First-principles data

According to r²SCAN+rVV10, a substrate-free GeO2 film (tetragonal rutile, P42/mnm) with (110) orientation and 6 layers of cations (2x1 cell, bare film, Al-doped at 2 Ge sites with 1 O vacancy, cell area 36 Å², dopants in the 2nd cation layer) (remark: not checked against measurements; the k-mesh can miss a band edge) has an ionisation energy at the face closer to the dopants of 5.98 eV, an IP (far surface) of 8.17 eV, an EA (surface nearest the dopants) of 5.28 eV, a surface electron affinity on the side of the slab furthest from the dopant atoms of 7.47 eV and a computed band gap Eg (counting any surface states) of 0.7 eV.